With HSE06 + one-dimensional multiphonon theory, we obtain for La_Hf–V_O in monoclinic hafnium dioxide (3-fold Hf-coordinated O site, mean distance 2.08 Å, total magnetic moment 0 μB for q = +1 and 1 μB for q = 0) (remark: from an extrapolated curve; near or past the s-wave limit, so it only shows fast capture; such values missed their lab check badly, and real capture can be far faster) a direct multiphonon electron capture cross-section at 300 K, charge state +1 of 2e-14 cm², a direct multiphonon electron capture cross-section at 150 K, charge state +1 of 2.6e-14 cm², a direct multiphonon electron capture cross-section at 450 K, charge state +1 of 1.7e-14 cm², an electron capture coefficient Cn at 300 K by direct multiphonon capture, initial charge state +1 of 1.9e-07 cm³/s and an apparent activation energy for thermally activated electron capture, from σn(T) near 300 K, capture at charge +1 of -0.01 eV.